{"formula": "Cr₄AlTe₈", "sg": "F4̄3m", "xc": "rVV10", "density of electronic states g(E) within roughly 0.4 eV on either side of the Fermi level [states/eV per atom]": 0.342, "spin polarization ratio near the Fermi energy [%]": 55.62, "maximum spin magnetic moment on a single atom [μ_B]": 2.995}